First-principles data

optB88-vdW//rev-vdW-DF2 predicts that the reaction 5 MoOCl4(g) + 13/2 Si2H6(g) → Mo5Si3(s) + 5 SiCl4(g) + 5 SiO(g) + 39/2 H2(g) (remark: this method missed its lab check, putting depositions too far uphill) has an electronic energy change of the reaction, ΔE of -8.23 eV, a reaction free energy at 200 °C with each gas at 1 bar of -18.37 eV, a reaction free energy at 300 °C with each gas at 1 bar of -20.28 eV and a reaction free energy at 400 °C with each gas at 1 bar of -22.20 eV.
r²SCAN gives P on C's site at the C core of the basal 90° Shockley partial in SiC [#186] (4H polytype, Burgers vector 1/3⟨1-100⟩, line along ⟨11-20⟩, glide plane (0001), core structure: glide set, with the single-period reconstruction, one defect per 12.3 Å of line) a nearest-neighbour distance of P in the bulk, charge state +1 of 2.15 Å and a Löwdin charge of P in the bulk, charge state +1 of -0.11 e.
HSE06 ΔSCF on r2SCAN+rVV10 geometries predicts that a surface Ga atom (bonded to 3 N, and to N of the adsorbate; level with the adsorbate-free surface's top heavy atom) beside intact adsorbed pyridine on bare GaN(10-10) (coverage 1.01 per nm²) (remark: its lab check passed, but had no case like this; its calibration, in a metal, may not carry over) has a Ga 2p3/2 core ionization energy (relative to the vacuum level of the surface with no adsorbate, calibrated using one experimental peak) of 1121.89 eV.
LAK on r2SCAN geometries predicts that an O atom (bonded to 3 In; 3.60 Å from the defect) at an O vacancy holding one H (charge +1; as H on metal; the missing O was bonded to 1 In, 1 Ga and 1 Zn; nearest metals Ga at 1.8 Å, Zn at 2.0 Å, In at 2.2 Å, In at 3.3 Å and In at 3.7 Å) in a-InGaZnO (In:Ga:Zn = 10:1:1) (remark: such values missed their lab check; a learned potential made the glass; the structure isn't a minimum in HSE06; the sign means little, as η is near 1) has an electric quadrupole coupling constant C_Q of the O-17 nucleus of 4.00 MHz.
PBEsol on HSE06 geometries gives Pd on Ti's site in tetragonal SrTiO3 [I4/mcm] (charge -1, spin 1/2, about C1 symmetry, nucleus: O with 1 Ti at 1.82 Å, 1 Pd at 2.13 Å and 3 Sr at 2.56 to 2.76 Å, 2.13 Å from the atom with the most spin, mean of 2 alike) (remark: some of the distortion may be the host's own) an isotropic ¹⁷O hyperfine constant A_iso of -92.0 MHz, an anisotropic ¹⁷O hyperfine coupling constant b (A∥ = a + 2b) of -18.9 MHz, a ¹⁷O quadrupole coupling constant of -2.51 MHz and an atomic spin population (Voronoi partitioning) of 0.124 electrons.
G0W0@ωB97X-D3(BJ)//ωB97X-D3(BJ) predicts that gaseous SiCp (name: (cyclopentadienyl)silicon) (remark: not checked against measurements) has a binding energy of occupied level 1 counted down from the HOMO, degenerate levels counted once of 6.0 eV, a binding energy of occupied level 2 counted down from the HOMO, degenerate levels counted once of 9.1 eV, a binding energy of occupied level 3 counted down from the HOMO, degenerate levels counted once of 9.5 eV, a binding energy of occupied level 4 counted down from the HOMO, degenerate levels counted once of 9.5 eV, a binding energy of occupied level 5 counted down from the HOMO, degenerate levels counted once of 9.7 eV and a binding energy of occupied level 6 counted down from the HOMO, degenerate levels counted once of 10.3 eV.
optB88-vdW//rev-vdW-DF2 gives the Langmuir–Hinshelwood step Al(CH₃CH(CH₂)CH₃)2* + Ti(CH₃)Cl₃* → Al(CH₃CH(CH₂)CH₃)2Cl* + Ti(CH₃)Cl₂* on the Al-terminated Al₃Ti(110) slab (remark: this method puts whole depositions too far uphill) a ΔE of reaction with adsorbates at infinite separation of 0.32 eV.
transition-state theory on r2SCAN+rVV10 predicts that the etch step (*Si)2(*SiH)Si(NH2) + HCl(g) → (*Si)2SiCl(NH2) + *SiH2 (HCl breaking the Si-Si dimer bond) on Si(100)-(2×1), with one NH2 and one H on each dimer, and every NH2 on the same side of the row (1.18 nm² cell) (remark: this method missed its lab check on barriers; a higher saddle may lie on the way; a proton is already shared or passed in the adsorbed state) has a common logarithm of the rate coefficient in s⁻¹ for crossing the barrier from the adsorbed state at 25 °C of -8.4, a common logarithm of the rate coefficient in s⁻¹ for crossing the barrier from the adsorbed state at 250 °C of 1.1 and a common logarithm of the rate coefficient in s⁻¹ for crossing the barrier from the adsorbed state at 600 °C of 6.2.
r²SCAN gives zirconium nitride (ZrN) [#225] (in tension along [110], other stresses relaxed) a minimum eigenvalue of the acoustic tensor at 15% tensile strain of 56.2 GPa and a minimum eigenvalue of the acoustic tensor at 20% tensile strain of 18.9 GPa.
HSE gives Ti on Si's site with added H near the interface of nitrided SiO2 on the polar faces of 4H-SiC (3.1 Å into the 4H-SiC from interface 1, the Si face, (0001), of 4H-SiC against nitrided SiO2) (remark: one site in one model; its depth differs with its charge) a net spin polarization N↑ − N↓ in charge state -2 of 1 μB and a maximum Hirshfeld spin moment on a single atom (Ti), charge state -2 of 0.82 μB.
LAK on r2SCAN geometries predicts that GaP (F-43m) with S on 1.56% of the P sites (3.9×10²⁰ cm⁻³) (periodic array of neutral dopants, at the undoped r2SCAN lattice, no spin-orbit coupling) (remark: the same calculation in HSE06 missed its lab check) has a calculated bandgap shift of the undoped host with the same number of added electrons and a uniform compensating background of 0.001 eV.
r2SCAN with HSE06 band edges gives the Sn_Al defect in luzonite-type Ga₃AlAs₄ (an ordered alloy, in the growth that favours it most, with chemical potentials relative to the elements of 0 eV for Sn and -1.1 eV for Al) (remark: not checked against measurements) a defect formation energy at the valence band maximum (q = +1) of -0.56 eV, a defect formation energy at the valence band maximum (q = -1) of 3.34 eV and a defect formation energy with EF halfway between the VBM and CBM of 0.27 eV.